Q: What does HSE06 with spin-orbit coupling give for mercury bismuth antimonide (HgBiSb) (space group R3m)?
A: The momentum-space separation Δk of the Weyl nodes nearest the Fermi energy from HSE06 is 0.00 Å⁻¹ and the log10 of the conduction electron concentration in cm⁻³ at 300 K (HSE06) is 21.0.